DFT results

C8H10O4 [P-1] | r2SCAN+rVV10 | Bader volume averaged over C sites: 8.9 Å3 | Bader volume averaged over H sites: 5.8 Å3 | Bader volume averaged over O sites: 15.3 Å3
BiEuO6Sr2 [R-3] | r2SCAN shifted to the HSE06 gap | index of refraction at 589 nm for light polarized perpendicular to the c-axis: 1.96 | n (E ∥ c, λ = 589 nm): 1.94